Simulation summary

Task: estimate the ωB97X-D3(BJ) result for the product complex of the gas-phase reaction MoCl5 + Si(OH)(NH2)3 → Mo(OSi(NH2)3)Cl4 + HCl (doublet; second reactant: a molecular model of a silanol on nitride; surface modeled: silicon nitride).
Answer: ΔS with respect to the free reactants at 298 K and 1 bar -187.7 J/(mol K), Mo–N bond length (additional bond between the reactants) 2.29 Å, Mayer bond order of the additional Mo–N bond between the two reactants 0.48, Hirshfeld charge of the first reactant fragment -0.22 e and α minus β electron population on the first reactant's atoms 1.01

Task: estimate the ωB97X-D3(BJ) result for the reactant complex of the gas-phase reaction Al(CH3CH(CH3)O)(CH3)2 + Si(OH)(OSiH3)3 → Al(CH3CH(CH3)O)(CH3)(OH) + Si(CH3)(OSiH3)3 (singlet; second reactant: a molecular model of a lone silanol; surface modeled: silica).
Answer: ΔS with respect to the free reactants at 298 K and 1 bar -253.2 J/(mol K), Al–O bond length (additional bond between the reactants) 1.96 Å, Mayer bond order of the additional Al–O bond between the two reactants 0.46 and Hirshfeld charge of the first reactant fragment -0.14 e

Task: estimate the ωB97X-D3(BJ) result for the product complex of the gas-phase ligand exchange Al(N(CH3)2)3 + AlH3 → AlH(N(CH3)2)2 + AlH2(N(CH3)2) (calculated as a singlet).
Answer: ΔS with respect to the free reactants at 298 K and 1 bar -176.5 J/(mol K), N–Al bond length (additional bond between the reactants) 1.95 Å, Mayer bond order of the additional N–Al bond between the two reactants 0.65 and Hirshfeld charge of the first reactant fragment 0.17 e

Task: estimate the ωB97X-D3(BJ) result for the precursor complex for the gas-phase reaction between HfI4 and SiH3OSiOSiH3 giving Hf(SiI(OSiH3)2)I3 (singlet; second reactant: a molecular model of a twofold Si, which is a silylene; surface modeled: silica).
Answer: ΔS with respect to the free reactants at 298 K and 1 bar -175.5 J/(mol K) and Hirshfeld charge of the first reactant fragment -0.01 e